First-principles data

Task: estimate the DD-r2SCAN result for the B<sub>Hf</sub> defect in monoclinic HfO<sub>2</sub> (P2<sub>1</sub>/c) (spin magnetic moments of 1 and 0 μB in charge states 0 and -1, respectively) (remark: it has rearranged away from the named sites; such values missed their lab check).
Answer: effective phonon energy at charge 0, 0/-1 configuration coordinate 29 meV, Franck–Condon energy E<sub>FC</sub> in final charge state -1, from the ground-state geometry of initial charge state 0 1.52 eV, S (q = -1, from the q = 0 geometry) 41, effective phonon energy at charge -1, 0/-1 configuration coordinate 33 meV and full width at half maximum of the emission band at 0 K for electron capture at charge 0 0.60 eV